Calculated properties

Formula; Symmetry; System; Method; Result
W2Mo3S2Se8; Cm; -; optB88-vdW; hole mass (harmonic mean over directions) 0.866 m_e
ordered Sn0.4375Ge0.125Si0.4375; P2; gallium replacing tin (site 4 of 5), site fraction 1/14; r2SCAN meta-GGA; density of states within about 0.4 eV of the Fermi level 0.150 states/eV per atom